Calculated properties

180-degree domain wall lying in (100) in ferroelectric Pca21 HfO2, with the tetragonal pattern kept and the polar layers in register by r²SCAN+rVV10 → mean bond length of Hf (inside a domain) 2.143 Å, mean bond length of Hf (at the wall) 2.138 Å, mean bond length of Hf (at the moving wall's transition state) 2.148 Å